At the r2SCAN level, ScLuSb<sub>2</sub> (R-3m, no. 166) shows a formation enthalpy of -1.16 eV per atom.
According to r2SCAN+U, Ni<sub>4</sub>ZnO<sub>5</sub> (C2/m, no. 12) has a formation enthalpy of -1.30 eV per atom.
According to r2SCAN+rVV10, V<sub>2</sub>PdNa<sub>2</sub>O<sub>7</sub> (C2/c, no. 15) has a formation enthalpy of -2.19 eV per atom.
According to r2SCAN, MoV<sub>5</sub>GeSi (Pmm2, no. 25) has a formation enthalpy of -0.45 eV per atom.
According to r2SCAN+rVV10, GaGe<sub>2</sub>Bi (I-42d, no. 122) has a formation enthalpy of 0.11 eV per atom.
According to r2SCAN+rVV10, Al<sub>4</sub>InSb<sub>5</sub> (I-4, no. 82) has a formation enthalpy of -0.23 eV per atom.
At the r2SCAN+rVV10 level, PrBaKTeS<sub>2</sub> (Cmcm, no. 63) shows a formation enthalpy of -1.97 eV per atom.
According to r2SCAN, Co<sub>4</sub>MnVGe<sub>2</sub> (R-3m, no. 166) has a formation enthalpy of -0.27 eV per atom.